{"compound": "S2Sc3Se2", "space_group": "P-1", "method": "PBEsol", "volume [Å^3/atom]": 20.4}
{"compound": "(110) AgCuScY surface", "space_group": "F-43m", "system": "film 9.7 angstroms in thickness", "method": "LDA", "density of states N(E) averaged over approximately EF ± 0.2 eV [states/eV per atom]": 0.943}
{"compound": "BeGeN2", "space_group": "Pna21", "system": "(010) surface, 5.9 Å film", "method": "HISS+SOC", "E_vac − E_CBM [eV]": 2.77}
{"compound": "SbSe2", "space_group": "C2/m", "method": "SevenNet-l3i5+D3(BJ) (machine-learned potential)", "volume [Å^3/atom]": 26.6}